| Compound | Symmetry | System | Functional | Result |
|---|---|---|---|---|
| Mg5TeSe3S | P3m1 | - | r2SCAN meta-GGA | shear modulus 44 GPa; Young modulus 108 GPa |
| Ti14W4B4C17 | R-3m | - | r2SCAN meta-GGA | theoretical density 7.14 g/cc; formation energy with respect to competing phases 85 meV/atom; cohesive energy per atom 7.20 eV per atom; total DOS at the Fermi energy 0.13 per eV per atom |
| HgTi2OTe2 | P4/mmm | - | r2SCAN meta-GGA | ΔH_f -1.4 eV per atom |
| Zn2Ni3Si | P4/mmm | (001) surface plane, non-spin-polarized | r2SCAN meta-GGA | surface energy σ 1.6 J m-2 |
| Mn13Na2Ge3 | I4/mmm | - | r2SCAN meta-GGA | ΔH_f -0.1 eV per atom |
| Ge16PF31 | P1 | - | r²SCAN+D4 | theoretical density 3.86 g/cc; formation energy with respect to competing phases 80 meV/atom |
| Ni2GaSi2 | P4/mmm | - | r2SCAN meta-GGA | total magnetic moment per atom 0.0 μB per atom |
| Ta2Sb3S4 | P-3m1 | - | r²SCAN+D4 | mean atomic volume 22 Å³ per atom |
| Pt4Co5 | Cmcm | - | r2SCAN meta-GGA | site magnetic moment (max.) 2.16 μ_B; magnetisation μ_0M 1.13 T; unsigned degree of spin polarisation at E_F 60 %; ferromagnetic stabilization energy relative to the lowest competing magnetic order 31 meV per magnetic atom |
| AlInO3 | Pnma | point defect H_i | derived from HSE06, and from a hydrogen-like model (on r²SCAN's band mass), and from the study of a defect (r²SCAN, against HSE06's band edges) | H⁺ formation energy at the hydrogen donor level 1.91 eV |
| ZnBeSi2As4 | I-42m | - | r2SCAN meta-GGA | shear modulus 56 GPa; Young modulus 137 GPa |
| TlCsBr4 | P21/c | - | r²SCAN+rVV10 | shear modulus 4 GPa; Young modulus 11 GPa |
| In4PtCs2 | I4/mmm | - | a learned potential, on slabs that it relaxed and DFT didn't | area-weighted surface energy of the Wulff shape (MLIP-relaxed slabs, no DFT relaxation) 0.18 J m-2; percentage area of the dominant form in the equilibrium habit, from slabs optimised with a machine-learned interatomic potential and not DFT 49 %; equilibrium crystal shape (ECS) flatness (slabs relaxed by ML potential, not DFT) 2.17; elongation of the Wulff polyhedron based on surface slabs relaxed by a machine-learned force field instead of DFT 1; sphericity Ψ of the Wulff construction from slabs optimized with a machine-learned interatomic potential and not with DFT 0.83 |
| AlTeI | Pnma | - | r2SCAN meta-GGA | mean atomic volume 38 Å³ per atom |
| CoZr7Br6 | R-3 | - | r2SCAN meta-GGA | total magnetic moment per atom 0.0 μB per atom |
| rhombohedral GeSe | - | - | r²SCAN+rVV10 | total magnetic moment per atom 0.0 μB per atom |